## SiO₂ on strained Si₀.₇₅Ge₀.₂₅(001), lattice-matched in-plane to Si, Si dangling bond (backed by two Si and one Ge, a centre of the Pb family) with added H near the interface, z = 0.9 Å into Si₀.₇₅Ge₀.₂₅, with z = 0 at interface 1
DFT-r2SCAN results
remark: one site in one model; shallow levels aren't counted; a lower structure may be missing
stable charge across the gap of Si0.75Ge0.25: 0.00 e